Computed values

Task: estimate the LAK on r²SCAN geometries result for a Zn atom (bonded to 4 O; 2.91 Å from the defect) at interstitial H (charge +1; as a hydroxyl; nearest metals Zn at 2.2 Å, Zn at 2.4 Å, Zn at 2.4 Å, Zn at 2.7 Å and In at 2.7 Å) in amorphous In-Zn oxide (In:Zn = 1:5) (remark: such values missed their lab check; a learned potential made the glass; includes a lasting rearrangement of the glass).
Answer: quadrupole coupling C_Q of ⁶⁷Zn 18.6 MHz

Q: What does HSE06 ΔSCF on r²SCAN+rVV10 geometries give for a C atom (in a molecule with no bond to the surface; bonded to 3 H and C; one of 3 alike) of intact adsorbed tBuOH on non-crystalline SiO2 carrying 4.1 OH per nm² of surface (coverage 0.69 per nm²) (remark: its lab check passed, but had no case like this; one small patch, and a learned potential made the glass; the surface is metastable, as it has a lower form)?
A: The core-level C 1s binding energy (from the vacuum level of the adsorbate-free surface, calibrated to one measured line) is 290.42 eV.

Q: What does PBEsol give for a cluster of 6 Pd atoms on the bare RuO2(110) surface (lowest flat-lying form) (remark: the slab's magnetism may be an artefact)?
A: The shortest Pd-Pd distance within the cluster is 2.48 Å, the shortest distance to a surface O atom is 2.06 Å, the net Bader charge on the cluster is 1.19 e, the net Hirshfeld spin moment on the cluster is 0.0 μB and the adhesion energy against the free cluster frozen in this shape (positive if bound) is 9.29 eV.

Task: estimate the RPBE ΔSCF on r²SCAN+rVV10 geometries result for an F atom (bonded to Ta; F-Ta 1.84 Å) of intact adsorbed TaF5 on NiSi(010) (clean surface, Pnma indexing, b = shortest axis) (coverage 0.89 per nm²) (remark: its lab check passed, but had no case like this; the thin slab distorts; the surface is metastable, as it has a lower form; partly dissociated, with a bond stretched by over 18%; at best metastable, as a reacted form is lower).
Answer: core-level F 1s binding energy (from the Fermi level, calibrated to one measured line) 685.62 eV

Task: estimate the r2SCAN result for carbon on the antimony sublattice at the Ga-core 30° Shockley partial dislocation in GaSb (gallium(III) antimonide) (F-43m) (Burgers vector 1/6⟨112⟩, line along ⟨110⟩, glide plane (111), core structure: glide set, with its core atoms paired along the line, one defect per 17.3 Å of line).
Answer: distance from C to its nearest atom (at the core, charge -1) 2.04 Å, Löwdin charge of C (at the core, charge -1) -0.72 e, distance of its best site from the core's centre (charge -1) 6.7 Å and excess Voronoi volume of its best site in the clean core (charge -1) -2.5 %

Task: estimate the binary-encounter-Bethe (BEB) theory on Hartree-Fock orbitals with an ωB97M-V threshold result for gaseous Co(vtms)(CO)(NO) (name: carbonyl(nitrosyl)(vinyltrimethylsilane)cobalt) (remark: not checked against measurements; its ionization threshold is unsure; Hartree-Fock's electronic state differs from DFT's, so it's rougher; spin-contaminated).
Answer: peak total electron-impact ionization cross section 24.0 Å² and electron energy at the peak of the ionization cross section 86 eV

Task: estimate the ωB97M-V/SMD//B3LYP-D4 result for hydrolysis of the Si–N bond in the silicon nitride cluster model SiF3-NHSiH3 by water in aqueous solution (2 further explicit waters, in pure water, associative path) (remark: this method missed its lab check).
Answer: electronic energy of the reactant complex relative to the separated reactants -22.4 kJ/mol, electronic energy of the first transition state relative to the separated reactants (Si-O forms) -22.2 kJ/mol, electronic energy of the first intermediate relative to the separated reactants (adduct) -46.5 kJ/mol, electronic energy of the second transition state relative to the separated reactants (Si-O forms) -16.0 kJ/mol, electronic energy of the second intermediate relative to the separated reactants (adduct) -23.4 kJ/mol and electronic energy of the third transition state relative to the separated reactants (Si-O breaks and H transfer) -14.8 kJ/mol

Task: estimate the HSE06 result for a substitutional Zn impurity at the Ga site (Zn_Ga) in AlGaSb2 (P-4m2) (an ordered alloy).
Answer: distance from the Zn atom to its nearest neighbour, Sb (charge -1) 2.63 Å and displacement of the Zn atom from the lattice site (charge -1) 0.01 Å

Task: estimate the optB88-vdW//rev-vdW-DF2 result for the surface reaction AlH2(hfac)(ads) → AlH2(ads) + hfac(ads) on Cu(111) (hfac: hexafluoroacetylacetonate) (remark: this method puts whole depositions too far uphill; a bond is so stretched that an adsorbate may be little more than its pieces).
Answer: reaction energy (each species adsorbed separately) 1.67 eV

Task: estimate the DD-PBE0 on HSE06 geometries result for a substitutional W impurity at the Zr site (W_Zr) in m-zirconium(IV) oxide (charge -1, spin 3/2, about C1 symmetry, nucleus: W with 6 O at 2.03 to 2.23 Å, part of the defect and with the most spin) (remark: transition-metal guests' couplings missed their lab check; much of the isotropic part may be the PAW potential's error; the PAW potential made test molecules' isotropic parts too large; the orbital term is left out, and may be large; the isotropic part lacks core polarization).
Answer: isotropic ¹⁸³W hyperfine coupling a -176 MHz

Task: estimate the DD-r²SCAN result for a substitutional Ir impurity at the Ga site (Ir_Ga) in zincblende gallium monoarsenide (in its lowest form at each charge) (remark: the spin is unsure).
Answer: transition level above valence band (+1/0) 0.53 eV, pressure coefficient of the transition level's height above the valence band (+1/0) -3 meV/GPa and pressure coefficient of the transition level's depth below the conduction band (+1/0) 117 meV/GPa

Task: estimate the HSE06 on r²SCAN geometries result for an O atom (bonded to 2 In and 1 Ga; 2.63 Å from the defect) at an O vacancy with one H 6.8 Å away (charge +1; as H on metal; the missing O was bonded to 2 In, 1 Ga and 1 Zn; the metals nearest to the vacant site are Zn at 1.9 Å, In at 1.9 Å, Ga at 2.3 Å, In at 2.5 Å and In at 3.4 Å) in a-In–Ga–Zn–O with cation ratio In:Ga:Zn = 3:2:1 (remark: such values missed their lab check; a learned potential made the glass; includes a lasting rearrangement of the glass).
Answer: quadrupole coupling C_Q of ¹⁷O 5.50 MHz

Q: What does PBE0-D3(BJ)//ωB97X-D3(BJ) give for the gas-phase ion-pair formation e⁻ + PH(NEt2)2 → PH(NEt2)⁻ + NEt2⁺ (rearranged) + e⁻ (remark: not checked against measurements)?
A: The thermochemical threshold energy at 0 K is 7.17 eV.

Q: What does r2SCAN give for copper on the aluminum sublattice at the As-core 90° Shockley partial dislocation in AlAs (aluminium arsenide) (F-43m) (Burgers vector 1/6⟨112⟩, line along ⟨110⟩, glide plane (111), core structure: glide set, with the double-period reconstruction, one defect per 16.1 Å of line) (remark: this method missed its lab check in Si; includes the potential of a charged line, which depends on the cell)?
A: The binding energy to the dislocation (positive if they attract, Fermi level 0.78 eV above the valence band) is 1.23 eV and the binding energy to the dislocation (positive if they attract, Fermi level 1.18 eV above the valence band) is 1.40 eV.

Task: estimate the HSE06 on r²SCAN geometries result for a Zn atom (bonded to 4 O; 3.65 Å from the defect) at interstitial H (charge -1; as H on metal; nearest metals Zn at 1.6 Å, Zn at 1.7 Å, Zn at 3.1 Å, Zn at 3.5 Å and Ga at 3.5 Å) in amorphous Ga-Zn oxide (Ga:Zn = 1:5) (remark: such values missed their lab check; a learned potential made the glass; usually not the lowest form at this charge; includes a lasting rearrangement of the glass).
Answer: quadrupole coupling C_Q of ⁶⁷Zn 17.6 MHz

Q: What does PBEsol at r²SCAN's lattice give for interstitial H next to interstitial H in hexagonal La2O3 (P-3m1) (charge 0, C2h symmetry, local vibrational mode: the 2nd highest of 4, mainly a rattling of the whole H2 molecule)?
A: The harmonic wavenumber is 776 cm-1.

Q: What does r²SCAN-D4/SMD//B3LYP-D4 give for the Sn-O bond-breaking reaction in aqueous etching of Sn silicate by the F⁻ ion (cluster model Sn(OH)3-OSi(OH)3) (3 further explicit waters, etchant at 1 mol/L, a path on which the metal first binds the new group) (remark: this method missed its lab check; the metal has fewer neighbors than in many solids, so may react far more easily than its film; the metal may hold too few waters; ωB97M-V's barriers on metals are below measured ones; forms with a further bridge, which can be much lower, were left out)?
A: The Gibbs energy barrier at 25 °C (largest rise from the reactants or any minimum reached first) is 43.5 kJ/mol and the log10 of the Eyring rate per bond in s⁻¹ (25 °C, 1 mol/L of etchant) is 5.2.

Task: estimate the dielectric-dependent r²SCAN hybrid on r²SCAN geometries result for zinc on the aluminum sublattice at the Sb-core 30° Shockley partial dislocation in AlSb (aluminium antimonide) (F-43m) (Burgers vector 1/6⟨112⟩, line along ⟨110⟩, glide plane (111), core structure: glide set, with its core atoms paired along the line, one defect per 17.5 Å of line) (remark: the same calculation in r2SCAN missed its lab check in Si; includes the potential of a charged line, which depends on the cell).
Answer: binding energy to the dislocation (positive if they attract, charge -1) 0.32 eV

Task: estimate the harmonic transition-state theory on RPBE//rev-vdW-DF2 result for the reaction Al(CH3)2Cl* → Al(CH3)Cl* + CH3* on Al/Rh-terminated RhAl(110) precovered with 11.9 F per nm² (1.01 nm² cell) (remark: the layer has a lower arrangement that the search missed; the saddle has no imaginary mode on a rigid slab; the surface itself rearranges; the layer rearranges into a higher form than its reference, and a lower one may exist; may include a further rebuilding of the surface; any barrier to entering the layer is left out; may be too fast, as any rise to the separated fragments isn't counted).
Answer: log10 of the reaction probability per collision from the gas (300 °C, if the layer doesn't block it) -7.2

Task: estimate the RPBE on r²SCAN geometries result for a substitutional Bi impurity at the Mo site (Bi_Mo) in MoN (molybdenum mononitride) (Pnma) (remark: not checked against measurements; the perfect host can distort, which makes this less sure).
Answer: solution energy (against bulk Bi and bulk Mo) 5.71 eV

Q: What does binary-encounter-Bethe (BEB) theory on G0W0 levels//ωB97X-D3(BJ) give for gaseous Ge(OH)2 (name: dihydroxogermanium) (remark: not checked against measurements)?
A: The total electron-impact ionization cross section at 12 eV is 0.225 Å², the total electron-impact ionization cross section at 15 eV is 1.04 Å², the total electron-impact ionization cross section at 20 eV is 2.59 Å², the total electron-impact ionization cross section at 30 eV is 4.84 Å², the total electron-impact ionization cross section at 50 eV is 6.80 Å² and the total electron-impact ionization cross section at 70 eV is 7.32 Å².

Q: What does r²SCAN+rVV10 give for a substitutional Si impurity at the Te site (Si_Te) in rhombohedral dibismuth tritelluride (R-3m) (on the 6c site with 3 Bi + 2 Te neighbours at a mean 3.36 Å)?
A: The distance from the Si atom to its nearest neighbour, Te (charge +4) is 2.64 Å, the displacement of the Si atom from the lattice site (charge +4) is 2.21 Å, the distance from the Si atom to its nearest neighbour, Te (charge 0) is 2.65 Å and the displacement of the Si atom from the lattice site (charge 0) is 0.26 Å.

Task: estimate the r²SCAN on PBEsol geometries result for indium replacing tantalum at the 71-degree mixed (1/2)⟨111⟩ dislocation in Ta (elemental tantalum) (Im-3m) (Burgers vector 1/2⟨111⟩, line along ⟨111⟩, glide plane (110), one defect per 8.5 Å of line) (remark: this method missed its lab check).
Answer: binding energy to the dislocation (positive if they attract) 0.07 eV

Task: estimate the ωB97M-V/SMD//B3LYP-D4 result for the second transition state in the aqueous cleavage of the Si-H bond of Si(OH)3-H by water (helped by H3PO4) (3 further explicit waters, etchant at 1 mol/L, associative path; at this point: Si-H breaks and 4 H transfers).
Answer: Si-H Wiberg bond order (bond to the leaving group) 0.39, intrinsic atomic orbital charge on the central Si 1.78 e and intrinsic atomic orbital charge on the leaving H -0.30 e

Q: What does optB88-vdW on rev-vdW-DF2 geometries give for an ordered monolayer of the silanetriol C11H24O3Si (O-H* + R-Si(OH)3 → O-Si(OH)2R* + H2O, R = undec-10-enyl) on β-Si3N4(0001) with 6.0 OH and 6.0 NH per nm² (4 molecules per nm², 2 per cell) (remark: this kind of calculation missed its lab check; such changes were mostly too negative; the silanes aren't cross-linked)?
A: The change in work function on coating (the step in the vacuum level, with no band bending) is -1.24 eV.

Q: What does r2SCAN give for the Cl–F complex (Cl_C–F_i) in 4H-carborundum (on the quasi-cubic site of C, net spin 0 μB at charge +2 and 1 μB at charge +1) (remark: such barriers missed their lab check, and real ones can be far lower)?
A: The Marcus capture barrier (electron capture at charge +2) is 0.06 eV, the classical capture barrier from the configuration-coordinate curves (hole capture at charge +1) is 0.64 eV and the Marcus capture barrier (hole capture at charge +1) is 0.86 eV.

Task: estimate the rev-vdW-DF2 result for an ordered monolayer of the alcohol C8H18O (R-OH → RO* + ½ H2, R = octyl) on clean nickel (111) surface (remark: this kind of calculation missed its lab check).
Answer: packing density with the lowest energy per molecule (out of 3.85, 4.81 and 5.5) 3.85 molecules/nm²

Task: estimate the PBE0-D3(BJ)/SMD//B3LYP-D4 with 12 explicit outer waters result for the aqueous half-reaction [Cu(NH3)3(H2O)3]³⁺ + e⁻ ⇌ [Cu(NH3)3(H2O)2]²⁺ + H2O (remark: the method's mean absolute error on like measurements is 0.19 V).
Answer: standard reduction potential vs SHE 2.37 V

Q: What does r2SCAN give for a-In-Ga-Zn-O (In:Ga:Zn = 1:4:1) containing an O_i defect (at a site where it rests at charge 0 as a peroxide ion, with O bonded to Ga at 1.94 Å, In at 2.22 Å, and O bonded to Ga at 1.93 Å, Ga at 2.27 Å, Fermi level at the conduction band minimum, against ½O2) (remark: a learned potential made the glass; not checked against measurements, and a related check on crystals missed; a single hole may be bound too weakly; one site in one model; a lower form of another sort isn't counted)?
A: The formation energy (charge -1) is -0.22 eV.

Q: What does LAK on r²SCAN geometries give for β-Ga2O3:Re (C2/m) with [Re] = 3.2×10²¹ cm⁻³ (8.33% of the Ga sites) (periodic array of neutral dopants, site beside 6 O, at the undoped r2SCAN lattice, no spin-orbit coupling) (remark: not checked against measurements; dopant states pin the Fermi level, so the carrier count is an estimate)?
A: The theoretical mean energy of the lowest majority-spin impurity band in the gap (above the valence band edge) is 2.52 eV, the theoretical bottom of the lowest majority-spin impurity band in the gap (above the valence band edge) is 2.34 eV, the theoretical top of the lowest majority-spin impurity band in the gap (above the valence band edge) is 2.67 eV, the filling of the lowest majority-spin impurity band in the gap is 100 %, the share on Re of the lowest majority-spin impurity band in the gap is 75 % and the share on Re's neighbors of the lowest majority-spin impurity band in the gap is 17 %.

Task: estimate the LAK on r²SCAN geometries result for an O atom (neighbours Zn at 1.94 Å (which has 4 O), Zn at 2.13 Å (4 O), In at 2.17 Å (4 O), In at 2.17 Å (5 O); 5.19 Å from the defect) at an O vacancy (charge +1; the missing O was bonded to 1 In, 1 Ga and 2 Zn; nearest metals Ga at 2.0 Å, In at 2.1 Å, Zn at 2.7 Å, Zn at 2.8 Å and In at 3.3 Å) in amorphous InGaZnO4 of low density (4.75 g/cm³) (remark: a learned potential made the glass; this form is never the stable one in HSE06).
Answer: net s spin on the atom (in its PAW sphere) 0.007 electrons and net p spin on the atom (in its PAW sphere) 0.056 electrons

Q: What does harmonic transition-state theory on RPBE//rev-vdW-DF2 give for the reaction MoOF4* + Zn* → MoOF3* + ZnF* on Mo(110) precovered with 14.3 Zn per nm² (1.12 nm² cell) (remark: the barrier may be too low, as DFT didn't follow the whole path; DFT didn't follow the whole path; may be too fast, as any rise to the separated fragments isn't counted)?
A: The log10 of the forward rate constant in s⁻¹ (200 °C, per site at unit coverages) is 12.4, the log10 of the forward rate constant in s⁻¹ (300 °C, per site at unit coverages) is 12.5 and the log10 of the forward rate constant in s⁻¹ (400 °C, per site at unit coverages) is 12.6.